crystal  symmetry  system  functional  remark  result
Sc$_{2}$Ti$_{2}$MoAl$_{3}$  F222  -  AM05  doubtful: the average over energy may be far from the value at the Fermi level itself, and can even change the other way  average DOS within approximately ±0.4 eV of the Fermi level 0.551 states/eV per atom
Sr$_{3}$InCrO$_{6}$  R-3c  Tl substitutional on In, substituted fraction x = 1/4  DFT-r2SCAN  not the ground state  a 9.688 Å; c lattice constant 11.24 Å; average distance from the dopant site to its 6 nearest neighbors 2.295 Å; lattice volume change on a per-atom basis 0.655 %
Pd$_{12}$AuIn$_{3}$  P4/mmm  Zn substitutional on In (site 2 of 2), substituted fraction x = 1/6  DFT-PBEsol  -  average DOS within approximately ±0.4 eV of the Fermi level 0.825 states/eV per atom
SnGe$_{3}$Se$_{3}$Te  Cm  -  MACE-MPA-0 (machine-learned potential)  -  V/N 26.1 Å³ per atom
Cd$_{3}$Hg$_{4}$Te$_{7}$  Cm  Ga substitutional on Hg (site 1 of 4), substituted fraction x = 1/8  DFT-HSE06  -  theoretical largest energy gap near the Fermi level 0.372 eV; theoretical energy of the lowest unoccupied state relative to the highest occupied state 0.000 eV
RhPtPd$_{2}$Ga$_{2}$(110) surface  Pmc2$_{1}$  film thickness 7.2 Å  DFT-HSE06  -  theoretical VBM–CBM gap 0.00 eV
RaB$_{2}$SnO$_{6}$  R-3  neutral Ra vacancy, 40-atom simulation cell  optB88-vdW  -  total magnetization of the cell 2 μB; largest on-site spin moment 0.137 μB
Hf$_{2}$CS  R3m  N substitutional on S, 25% N substitution  WC  -  average DOS within approximately ±0.4 eV of the Fermi level 0.217 states/eV per atom
LuCuO3  Pnma  (100) surface, 9.1 Å film  DFT-PBEsol  -  theoretical VBM–CBM gap 0.16 eV
TiMoC  R3m  neutral C vacancy (site 2 of 2), 24-atom simulation cell  TPSS  -  average DOS within approximately ±0.4 eV of the Fermi level 0.751 states/eV per atom
In5P2As2Sb  Cm  neutral In vacancy (next to 2 As and 2 P), 30-atom cell, from the pure elements  DFT-r2SCAN  -  E$_{form}$ 4.06 eV
ThNiPb(110) surface  F-43m  film thickness 13.9 Å  DFT (LDA)  -  EA 3.71 eV
double perovskite Ba$_{2}$NiOsO$_{6}$  -  S substitutional on O, substituted fraction x = 1/24  DFT-r2SCAN  -  average distance from the dopant site to its 2 nearest neighbors 2.232 Å; lattice volume change on a per-atom basis 3.478 %
Sc$_{5}$GeSe$_{5}$(100) surface  C2/m  film thickness 5.7 Å  DFT-r2SCAN  -  work function φ 3.93 eV
Ti$_{5}$Se$_{4}$  I4/m  -  v2-sregTM  -  average DOS within approximately ±0.4 eV of the Fermi level 0.775 states/eV per atom
InSnCrF$_{6}$  P3  -  LDA+U  -  net magnetic moment μ 0.33 μB/atom
Ti$_{2}$TaAg$_{3}$Al$_{6}$  I4mm  neutral antisite Ti on the Ta sublattice, 48-atom simulation cell  DFT-PBEsol  -  average DOS within approximately ±0.4 eV of the Fermi level 0.658 states/eV per atom
Sc$_{6}$Cu$_{5}$Zn  Cmmm  -  DFT-r2SCAN  -  a 4.598 Å; b-axis lattice constant 13.79 Å; c lattice constant 6.510 Å; density 5.252 g/cm³; mean nearest-neighbour distance 2.793 Å; shortest interatomic distance 2.788 Å
BaMg$_{6}$Zn$_{4}$  P-6m2  neutral Mg vacancy (11-fold site), 33-atom simulation cell  r²SCAN+SOC  -  average DOS within approximately ±0.4 eV of the Fermi level 0.422 states/eV per atom
BaCaCuO$_{3}$(100) surface  C2/m  film thickness 6.2 Å  DFT-r2SCAN  -  surface energy γ 0.61 J m⁻²
WMo$_{4}$S$_{4}$Se$_{6}$  -  sheet  DFT-HSE06  doubtful  VBM depth below vacuum 6.02 eV
BaGa$_{2}$Ge$_{2}$(100) surface  I4/mmm  film thickness 17.8 Å  DFT-HSE06  -  average DOS within approximately ±0.2 eV of the Fermi level 0.310 states/eV per atom
RhCu2  P-3m1  Co substituting for Rh, 1 in 9  rev-vdW-DF2  -  average DOS within approximately ±0.4 eV of the Fermi level 0.775 states/eV per atom; spin polarization near the Fermi level -12.67 %; total magnetization of the cell 2.522 μB; largest on-site spin moment 1.522 μB
CrRh8  I4/mmm  (110) surface, 11.3 Å film  vdW-DF-C09  doubtful: it includes the strain energy of another functional's geometry  surface energy γ 2.98 J m⁻²